When an O atom (neighbours Zn at 1.96 Å (which has 4 O), Zn at 1.97 Å (4 O), Zn at 2.04 Å (4 O), In at 2.10 Å (6 O)) in amorphous In-Zn oxide (In:Zn = 1:3) (defect-free, quenched sample 3, 1 eV broadening, energy scale calibrated to ZnO's measured peak) is calculated with LAK with a full core hole on r²SCAN geometries (remark: not checked against measurements; a learned potential made the glass), the peak cross-section of the O K-edge absorption (1st of 3 peaks) is 0.84 Mb, the peak cross-section of the O K-edge absorption (2nd of 3 peaks) is 0.83 Mb and the peak cross-section of the O K-edge absorption (3rd of 3 peaks) is 0.32 Mb.
We ran RPBE on r²SCAN geometries on interstitial Mo in WN (space group Pm-3m) (remark: not checked against measurements) and found that its solution energy (against bulk Mo) is 0.51 eV.
We ran transition-state theory on RPBE with r²SCAN+rVV10's prefactor on a single copper adatom at a close-packed step of Al(100) (remark: the same calculation in r2SCAN+rVV10 missed its lab check on barriers) and found that its rate per path of descending the step by a hop (25 °C) is 0.0030 s⁻¹, its rate per path of descending the step by a hop (100 °C) is 3.4 s⁻¹, its rate per path of descending the step by a hop (250 °C) is 10000 s⁻¹ and its rate per path of descending the step by a hop (400 °C) is 900000 s⁻¹.
When Mg:ZrO2 in the antipolar Pbca phase, 6.25 cation% Mg, with compensating V_O on 3.12% of O sites (zero pressure, one Zr30Mg2O62 SQS) is calculated with DFT (PBEsol) (remark: not checked against measurements), the calculated band gap (counting any defect levels) is 3.6 eV.
When Al on W's site in a stack of monoclinic HfO2(010) between W(110) electrodes (electrode surface layer at interface 1, local coordination 2×O + 8×W, areal concentration 9.4×10¹³ cm⁻²) is calculated with DFT (r2SCAN) (remark: one site in one model; includes another atom's leaving its site), the length of the Al atom's shortest bond, to O is 1.97 Å and the Bader charge of the Al atom is 1.56 e.
We ran r²SCAN+rVV10 on one Au atom on defect-free freestanding single-layer 1T-TiS2 (remark: not checked against measurements) and found that its barrier to pass through the sheet from where it lands is 2.03 eV.
We ran transition-state theory on rev-vdW-DF2//r²SCAN+rVV10 on RuO4 adsorbed on β-Si3N4(0001) with 6.0 Si-H and 6.0 NH per nm² (1.50 nm² cell, gas at 10 Pa) (remark: not checked against measurements; an electron probably moves on adsorption) and found that its log10 of the equilibrium fractional coverage by the intact molecule, ignoring reactions (250 °C) is -7.4.
When the initial uptake of RuO4 after the inhibitor trimethoxy(propyl)silane (100 Pa; a full layer wherever it stays) on clean TiN(100) vs. amorphous Si3N4 (4.3 NH2/nm², 4.3 NH/nm²) (precursor gas at 10 Pa) is calculated with transition-state theory on rev-vdW-DF2//r²SCAN+rVV10 (no better than guessing on published processes) (remark: this method missed its lab check on sticking probabilities; first steps on ideal surfaces, not a film's selectivity; one patch of a glass that a learned potential made; the slab has a lower form; this approach missed its lab check on selectivity), the log10 of the uptake rate on TiN(100) over that on Si3N4 (150 °C) is 9.5 and the log10 of the uptake rate on TiN(100) over that on Si3N4 (250 °C) is 9.0.
When the removal of one surface atom as WO3(g) on bare W(110) following oxygen adsorption, 7.1 × 10¹⁴ cm⁻² O added (A = 0.85 nm² per surface cell) is calculated with rev-vdW-DF2//r²SCAN+rVV10 (remark: not checked against measurements; an upper bound), the removal energy (at the easiest site found, with any ligands taken from the surface) is 10.86 eV.
When the etch step (*Si)GeHF2 + H2O(g) → *SiH + GeHF2(OH)(g) (H2O breaking the last Ge-Si back bond) on Si(111), with one H on each top Si atom (1.15 nm² cell) is calculated with rev-vdW-DF2//r²SCAN+rVV10 (remark: not checked against measurements), the adsorption energy before reaction (negative if bound) is -0.22 eV, the reaction energy (from the separated reactants to the separated products) is 0.21 eV, the reaction energy (from the separated reactants to the adsorbed products, before desorption) is 0.03 eV and the desorption energy of the gaseous product is 0.17 eV.
We ran r²SCAN ΔSCF on r²SCAN+rVV10 geometries on an O atom (bonded to C, and to Ti of the surface; accepting an H bond from O) of intact adsorbed acetylacetone (enol) on bare TiN(100) (coverage 0.86 per nm²) (remark: its lab check passed, but had no case like this) and found that its core-level O 1s binding energy (from the Fermi level, calibrated to one measured line) is 531.39 eV.
When fluorine on the oxygen site in zircon-type HfSiO4 (charge 0, spin 1/2, about Cs symmetry, nucleus: O with 1 Si at 1.65 Å and 2 Hf at 2.15 to 2.18 Å, 2.65 Å from the atom with the most spin) is calculated with r²SCAN on HSE06 geometries (remark: this charge is never the stable one; in a test radical the isotropic part was over 25% off the all-electron value), the isotropic ¹⁷O hyperfine coupling a is -72.0 MHz and the axial ¹⁷O hyperfine coupling b (A∥ = a + 2b) is -10.8 MHz.
When dissociative ionization of gaseous TaF(OH) by electron impact to give TaF + OH⁺ + 2 e⁻ is calculated with ωB97M-V//ωB97X-D3(BJ) (remark: not checked against measurements; a ground state's spin is unsure), the thermochemical threshold energy at 0 K is 18.27 eV.
When the gas-phase reaction Mo(NtBu)2H2 → Mo(NtBu)2H + H is calculated with PBE0-D3(BJ), the Mo-H distance to the leaving ligand in the reactant is 1.727 Å, the total Wiberg-Mayer bond order to the leaving ligand is 0.77, the relaxed force constant of the bond that breaks is 193 N/m, the Bader charge on the leaving ligand in the reactant is -0.40 e and the electronic dissociation energy to unrelaxed fragments is 310 kJ/mol.
When the complex formed by the gallium vacancy and oxygen on the nitrogen site in GaN (gallium nitride) (charge 0, spin 1, about Cs symmetry, nucleus: Ga with 4 N at 1.92 to 1.95 Å, 1.92 Å from the atom with the most spin, mean of 2 alike, the higher in isotropic coupling's size of 2 such) is calculated with DD-PBE0 on HSE06 geometries (remark: the ground state is unsure; the isotropic part lacks core polarization), the isotropic ⁶⁹Ga hyperfine coupling a is -48.7 MHz and the axial ⁶⁹Ga hyperfine coupling b (A∥ = a + 2b) is 0.37 MHz.
We ran HSE06 on r²SCAN geometries on As-doped 4H-SiC (P6₃mc, 1.56% of C sites substituted, 7.6×10²⁰ cm⁻³) (neutral dopant in a periodic supercell, hexagonal site with 4 Si neighbors, undoped r2SCAN lattice parameters, 3m site symmetry, without SOC) (remark: this method missed its lab check; another form is close in energy, and other methods may prefer it) and found that its calculated change in the band gap (undoped host with as many electrons in jellium) is -0.026 eV, its optical effective mass (undoped host with as many electrons in jellium) is 0.408 m_e and its unscreened plasma energy (undoped host with as many electrons in jellium) is 1.60 eV.
We ran LAK on r²SCAN geometries on a Zn atom (bonded to 5 O; to 4 O without the defect; 2.40 Å from the defect) at interstitial H (charge -1; as a hydroxyl; nearest metals Zn at 2.4 Å, Zn at 2.5 Å, In at 2.7 Å, In at 2.8 Å and Ga at 3.2 Å) in melt-quenched amorphous InGaZnO4 (quench rate 270 K/ps) (remark: such values missed their lab check; a learned potential made the glass; metals trap two of the electrons, and in HSE06 such forms are almost never as stable as charge +1) and found that its quadrupole coupling C_Q of ⁶⁷Zn is 19.4 MHz.
We ran ωB97M-V//ωB97X-D3(BJ) on gaseous ZrCl(NH2)2 (name: diamidochlorozirconium) and found that its change in the cation's energy on relaxing from the neutral's geometry is -0.15 eV and its change in the anion's energy on relaxing from the neutral's geometry is -0.11 eV.
We ran r²SCAN on HSE06 geometries on copper on the hafnium site in baddeleyite-type HfO2 (charge 0, spin 1/2, about C1 symmetry, nucleus: O with 3 Hf at 2.06 to 2.16 Å and 1 O at 2.35 Å, 2.35 Å from the atom with the most spin) (remark: a lower, rearranged state exists) and found that its quadrupole coupling eQVzz/h of ¹⁷O is -2.82 MHz and its net spin on the atom (in its Voronoi cell) is 0.204 electrons.
We ran DFT (r2SCAN) on the single Shockley stacking fault (4,2) on (0001) in SiC (space group P63mc) (6H polytype, Zhdanov notation read towards the Si face, free-hole concentration p = 10×10²⁰ cm⁻³) and found that its expansion normal to the fault is 0.00 Å.
When a free-standing brookite TiO2(100) slab with 5 cation layers (indices defined for lattice constants 9.2, 5.4, 5.1 Å, nothing adsorbed) is calculated with r²SCAN+rVV10 (remark: not checked against measurements), the surface energy (mean of both faces) is 1.4 J/m2 and the magnitude of the difference between its faces' vacuum levels is 0.17 eV.
We ran HISS on amorphous indium gallium oxide (In:Ga = 1:2) with self-trapped holes forming a peroxide defect of charge +2 (residing within a few Å of an O atom with states at the top of the valence band, original first shell: Ga at 1.84, 1.87 and 1.89 Å) (remark: a learned potential made the glass; not checked against measurements, and a related check on crystals missed; a single hole may be bound too weakly; one site in one model) and found that its effective correlation energy U is -1.29 eV.
We ran BEEF-vdW on rescaled rev-vdW-DF2 geometries on substitutional Sb at the Zr site 4.6 Å below the Si-terminated ZrSi2(021) surface (axes c < a < b) (remark: the same calculation in rev-vdW-DF2 missed its lab check on pure metals; metastable, as a structure with a displaced host atom lies lower) and found that its substitution energy (Sb taken from gaseous SbH3 minus 3/2 H2, Zr returned to solid Zr) is 3.64 eV.
When an O atom (bonded to 3 In; 3.18 Å from the defect) at an O vacancy (charge 0; the missing O was bonded to 4 In; nearest metals In at 1.6 Å, In at 1.8 Å, In at 2.4 Å, In at 2.5 Å and In at 3.7 Å) in In2O3 (amorphous) is calculated with HSE06 on r²SCAN geometries (remark: such values missed their lab check; a learned potential made the glass), the quadrupole coupling C_Q of ¹⁷O is 3.65 MHz.
We ran transition-state theory on optB88-vdW//r²SCAN+rVV10 on the reaction O-[C3H9Si]* + RuCp2 → O-Ru(C5H5)* + [C3H9Si]C5H5 (RuCp2 = bis(cyclopentadienyl)ruthenium) at a full inhibitor layer of (dimethylamino)trimethylsilane (bound by SiMe3(NMe2) + H* → SiC3H9* + C2H7N; 2.8 per nm²), less one molecule per cell, on amorphous SiO2 with 4.1×10¹⁴ OH/cm² (supercell area 1.45 nm², p_gas = 10 Pa) (remark: not checked against measurements; a higher saddle may lie on the way; an unconfirmed saddle; one patch of a glass that a learned potential made; the slab has a lower form; with estimated vibrations) and found that its log10 of the net rate per site in s⁻¹, ignoring competing reactions (150 °C) is -36.4, its log10 of the net rate per site in s⁻¹, ignoring competing reactions (250 °C) is -29.6 and its log10 of the net rate per site in s⁻¹, ignoring competing reactions (350 °C) is -25.0.
When interstitial O at the asymmetric 33.6° grain boundary (-2 -13 5)/(-3 -3 2) (Σ33) in bcc Mo (site ranked 3 of 90 from the most stable by a learned potential, 0.72 solute atoms per nm²) is calculated with DFT (r2SCAN), the shortest O-Mo distance is 2.02 Å, the Bader charge of the O solute is -1.24 e and the Voronoi volume of the O solute is 11.9 Å³.
When the reaction [C5H14NSi]* + CoCp(CO)2 → C5H5* + [C5H14NSi]Co(CO)2* (CoCp(CO)2 = dicarbonyl(cyclopentadienyl)cobalt) at a full inhibitor layer of (dimethylamino)trimethylsilane (bound by SiMe3(NMe2) → SiC5H14N* + ½ H2; 1.9 per nm²) on Ru(0001) (clean surface) (supercell area 1.57 nm², p_gas = 10 Pa) is calculated with transition-state theory on r²SCAN+rVV10 (remark: not checked against measurements; from a constrained structure, not a true saddle; with estimated vibrations), the log10 of the net rate per site in s⁻¹, ignoring competing reactions (150 °C) is -26.7, the log10 of the net rate per site in s⁻¹, ignoring competing reactions (250 °C) is -21.9 and the log10 of the net rate per site in s⁻¹, ignoring competing reactions (350 °C) is -18.6.
We ran r²SCAN with spin–orbit coupling + Boltzmann transport with a constant mean free path on Zr5Pd9P7 (zirconium palladium phosphide) (space group Amm2) (at the r2SCAN equilibrium geometry, lattice constants ordered a < c < b) (remark: the same calculation in r2SCAN missed its lab check; a component's sign depends on the scattering that is assumed) and found that its ordinary weak-field Hall coefficient at 295 K (negative if electron-like) (field along a) is 5.46 ×10⁻¹⁰ m³/C, its ordinary weak-field Hall coefficient at 295 K (negative if electron-like) (field along b) is -1.43 ×10⁻¹⁰ m³/C, its ordinary weak-field Hall coefficient at 295 K (negative if electron-like) (field along c) is 38.3 ×10⁻¹⁰ m³/C and its ordinary weak-field Hall coefficient at 295 K (negative if electron-like) (averaged over directions) is 14.1 ×10⁻¹⁰ m³/C.
When polar orthorhombic (Pca21) Hf0.5Zr0.5O2 with Pb on 6.25% of the cation sites and compensating vacancies on 3.12% of the O sites (stress-free, one quasi-random Hf15Zr15Pb2O62 cell) is calculated with DFT (LDA), the mean static permittivity (at fixed strain) is 23.8, the static permittivity along the long axis a (at fixed strain) is 21.7, the static permittivity along b (at fixed strain) is 24.5 and the static permittivity along the polar axis c (at fixed strain) is 25.1.
When the gas-phase reaction Hf(OtBu)4 + HF → HfF(OtBu)3 + tBuOH is calculated with PBE0-D3(BJ) (remark: not checked against measurements; the saddle lies below the separated products; the reactants first form a complex; the barrier from the reactants' complex may be much higher), the activation enthalpy at 298 K (one step, from separated reactants) is -47.2 kJ/mol and the activation entropy at 298 K and 1 bar (one step, from separated reactants) is -181 J/(mol K).
When perovskite BaTiO3 containing 1 Ba vacancy and 2 interstitial H per 8 formula units (minimum-energy configuration among those sampled, fully optimized, P1 symmetry, a ≤ b ≤ c in pseudocubic notation, monodomain, clamped-cell response at 0 K) is calculated with DFT (LDA) (remark: the same calculation in r2SCAN+rVV10 missed its lab check; seems to include a switch that may be irreversible; the cell is polar, so this may be a frozen ferroelectric's response), the permittivity between fields of ±1 MV/cm (along a) is 129, the polarization induced by 1 MV/cm (along a, in the stiffer sense) is 6.98 μC/cm², the energy density stored at 1 MV/cm (along a, in the stiffer sense) is 3.28 J/cm³, the polarization induced by 1 MV/cm (along a, in the softer sense) is 15.74 μC/cm² and the energy density stored at 1 MV/cm (along a, in the softer sense) is 4.43 J/cm³.
When the gas-phase reaction AlH2(hfac) → Al(hfac) + H2 (hfac: hexafluoroacetylacetonate) is calculated with transition-state theory on PBE0-D3(BJ)//ωB97M-V with Lindemann falloff (remark: the same calculation in ωB97M-V missed its lab check on main-group rates), the log10 of the rate constant in s⁻¹ (300 °C, in 100 Pa of N2) is -14.4.